formula; space group; system; method; remark; result
CdSnSb2; I-42d; (102) surface; r2SCAN+rVV10; -; γ_surf 0.58 J m-2
AgCdGaTe3 (105) surface; I-42d, #122; -; DFT (r2SCAN); perhaps lowered by a distortion; γ_surf 0.30 J m-2
Ag2MgSiTe4; I-4, #82; -; DFT (r2SCAN); -; r2SCAN high-frequency relative permittivity 7.94
MgCd4Se5; I-4; interstitial Br; r2SCAN+rVV10, against HSE06's band edges; -; "donor energy level below the bottom of the conduction band 0.56 eV; depth ΔE of the deepest defect level from the closer of Ec and Ev 0.56 eV"
Bi17Sc6AlO36; P1, #1; -; r2SCANh; -; theoretical band-gap energy 3.38 eV
Ni3ZnB2; C2/m, #12; H(i) defect; DFT (r2SCAN); -; "binding energy Eb of one inserted H atom -0.45 eV; partial atomic volume of a single added H atom 2.6 Å3; ΔM_tot of the cell on adding one H atom 0.00 μB"
half-Heusler ErPdSb; -; -; DFT (r2SCAN); -; compression modulus 101 GPa
Pr2Co2I; P63/mmc; (0001) surface; RPBE; -; "DFT (RPBE) adsorption energy for H* -0.44 eV; DFT (RPBE) adsorption energy for S* -2.072 eV; ΔE_H* − ΔE_S* (RPBE) 1.64 eV"